DFT results

formula	system	theory	remark	lower limit of log10 of the uptake rate on oxidised Mo over that on SiO2 (150 °C)	upper limit of log10 of the uptake rate on oxidised Mo over that on SiO2 (150 °C)
natively oxidised molybdenum (modelled by amorphous MoO$_3$ with 4.1 OH per square nanometre) against amorphous SiO$_2$ with 4.1 OH per square nanometre	initial uptake of (ethylcyclopentadienyl)(pyrrolyl)ruthenium with no inhibitor, precursor pressure of 10 Pa	transition-state theory on rev-vdW-DF2//r2SCAN+rVV10 (no better than guessing on published processes)	this method missed its lab check on sticking probabilities; first steps on ideal surfaces, not a film's selectivity; one patch of a glass that a learned potential made; the limits are for a further step that takes 1 s or no time; the slab has a lower form; this approach missed its lab check on selectivity; uptake on SiO2 is rough; uptake on oxidised Mo is rough	0.0	6.9